Simulation summary

r²SCAN+rVV10 predicts that a 180° ferroelectric domain wall lying in the (10$\bar{1}$0) plane of wurtzite AgI (zigzag inversion domain boundary of IDB* type, (0001) biaxial strain of +3%) has an average bond length of Ag in the domain interior of 2.845 Å, a mean Ag bond length at the domain wall of 2.881 Å and a mean silver bond length at the transition state of the moving domain wall of 2.859 Å.